{"formula": "GdBiO2S", "sg": "P3m1", "xc": "r2SCAN", "me* (DOS) [m_e]": 2.0, "300 K effective density of conduction-band states NC [cm^-3]": 7.1e+19, "E(next same-spin CB) − E(lowest CB) [eV]": 0.10, "effective mass of a hole (m*h) [m_e]": 0.81, "hole density-of-states effective mass [m_e]": 1.1, "hole effective density of states (Nv) at 300 K [cm^-3]": 2.8e+19}
{"formula": "Ir₂Zn₅Ga", "sg": "Immm, No. 71", "xc": "r2SCAN", "imaginary part of the dielectric constant due to interband transitions at 0.5 eV": 31, "imaginary part of the dielectric constant due to interband transitions at 0.75 eV": 29, "imaginary part of the dielectric constant due to interband transitions at 1 eV": 26, "imaginary part of the dielectric constant due to interband transitions at 1.25 eV": 30, "imaginary part of the dielectric constant due to interband transitions at 1.5 eV": 23, "imaginary part of the dielectric constant due to interband transitions at 2 eV": 14}
{"formula": "Ba₂Mg₁₂Au₇", "sg": "P6̄, No. 174", "xc": "r2SCAN", "ρ × λ (worst axis) [×10⁻¹⁶ Ω m²]": 27.5}
{"formula": "Na₂CaPbO₄", "sg": "P2/m, No. 10", "xc": "r2SCAN", "dNN(Pb–O) [angstrom]": 2.14, "dNN(Ca–O) [angstrom]": 2.34, "dNN(Na–O) [angstrom]": 2.39}